{"formula": "W", "sg": "Pm-3n, #223", "case": "interstitial chlorine, lowest-energy site, Cl coordinated by 5 W, relative to gas-phase Cl2", "xc": "PBEsol on rescaled r²SCAN geometries", "remark": "not checked against measurements", "heat of solution without zero-point correction [eV]": 5.69, "ΔE_sol (with r2SCAN ZPE correction) [eV]": 5.75}